Simulation summary

Formula & Space group & Case & Functional & Result \\
\hline
Na$_{3}$BrI$_{2}$ & Immm, orthorhombic & (001) slab, 13.3 Å thick & HSEsol & calculated band gap 4.06 eV \\
molybdenum arsenide MoAs & P$\bar{6}$m2, hexagonal & (11$\bar{2}$0) slab, 5.0 Å thick & DFT (LDA) & density of states within about 0.2 eV of the Fermi level 0.511 states/eV per atom \\
beryllium zinc telluride BeZnTe$_{2}$ & Cm, monoclinic & (010) slab, 8.2 Å thick & DFT-HSE06 & calculated smallest direct gap 3.136 eV \\
W-Pt compound WPt$_{3}$ & I4/mmm, tetragonal & - & DFT-r2SCAN & density 20.94 g/cm³; mean distance to the nearest neighbour 2.753 Å; mean distance from Pt to its 12 nearest neighbours 2.784 Å \\